formula	system	functional	integrated spin density summed over all Mg sites [electrons]	integrated spin density summed over all N sites [electrons]	integrated spin density summed over all O sites [electrons]	integrated spin density summed over all Ti sites [electrons]
magnesium monoxide	Ti-N pair (Ti_Mg–N_O), charge -1, spin 1, about C2 symmetry	DD-PBE0 on HSE06 geometries	0.07	0.03	0.22	1.67